Computed values

Task: estimate the r2SCAN+rVV10 result for SiH₂I₂ adsorbed on the fluorinated m-ZrO₂(1̄11) surface with a surface F density of 18.0 nm⁻² (molecularly adsorbed at 0.75 per nm²) (remark: the surface is metastable, as it has a lower form).
Answer: shortest nonbonded distance from adsorbate I to surface Zr 4.00 Å, largest change in I-Si bond length on adsorption 0.022 Å and largest change in Si-H bond length on adsorption -0.002 Å